{"formula": "orthorhombic CaBaSi4", "sg": "C2221, orthorhombic", "case": "+0.75% equibiaxial strain in (010)", "xc": "PBEsol", "computed E_gap [eV]": 0.00}
{"formula": "Pt4AgLiIn2", "sg": "P4/mmm", "xc": "PBE", "computed E_gap [eV]": 0.00}
{"formula": "monoclinic GaAlIn2O6", "sg": "Cm, monoclinic", "xc": "HSE06@PBE", "computed E_gap [eV]": 3.32}
{"formula": "tetragonal tin dioxide", "sg": "P42/nmc, tetragonal", "xc": "GW (G₀W₀@PBE)", "computed E_gap [eV]": 1.49, "expt.": "SnO2 (phase not stated): band gap = 3.6 eV (macroscopic bulk)"}
{"formula": "orthorhombic GeHfO4", "sg": "Cmmm, orthorhombic", "xc": "LDA (VWN)", "computed E_gap [eV]": 1.36}
{"formula": "tetragonal barium titanate", "xc": "GW (G₀W₀@LDA)", "computed E_gap [eV]": 3.40, "expt.": "band gap = 3.2 eV (undoped)"}
{"formula": "Y3ScO6", "sg": "R3", "xc": "PBE", "computed E_gap [eV]": 4.58}
{"formula": "ZrSi5C5Sn", "sg": "Cm", "xc": "PBE", "computed E_gap [eV]": 0.00}